DFT results

| Compound | Symmetry | Theory | Remark | Formation energy per atom [eV/atom] |
|---|---|---|---|---|
| Au3GaSn | P2_1/m | GAM | doubtful: it includes the strain energy of another functional's geometry | -0.01 |